Computed values

formula	case	functional	remark	result
slab model of the antipolar orthorhombic Pbca Hf<sub>0.5</sub>Zr<sub>0.5</sub>O<sub>2</sub> (201) surface (free-standing, 8 cation layers)	10.0 x 5.2 x 5.1 Å reference cell for hkl, interleaved Hf and Zr planes, uncovered surfaces	r2SCAN+rVV10	the same calculation in HSE06 missed its lab check; the k-mesh can miss a band edge	ionisation energy I from bulk E<sub>v</sub> (mean of top and bottom faces) 6.49 eV
unsupported (011) nanosheet comprising 3 cationic layers of orthorhombic Pca21-HfO<sub>2</sub>	polar axis [001], no adsorbates, faces labeled by the initial (as-cut) polarization direction	HSE06 on r2SCAN+rVV10 geometries	not checked against measurements; the film left that phase as it relaxed, and what it became depends on the search; the k-mesh can miss a band edge	ionization potential of the positively poled surface 6.85 eV; E<sub>vac</sub> − E<sub>VBM</sub> at the negative polar surface 8.42 eV; E<sub>ea</sub> (positively polarised face) 1.58 eV; P− surface electron affinity 3.14 eV; calculated energy gap (counting any surface states) 5.28 eV
freestanding (001)-oriented tetragonal ZrO<sub>2</sub> (P42/nmc) thin film with a thickness of 6 cation layers	orientation given for a 3.6 × 3.6 × 5.2 Å bulk cell, each surface with 2 NH in place of 2 O per 26 Å²	r2SCAN+rVV10	the same calculation in HSE06 missed its lab check; sensitive to the arrangement of H; the k-mesh can miss a band edge	ionisation energy I from bulk E<sub>v</sub> (mean of top and bottom faces) 6.16 eV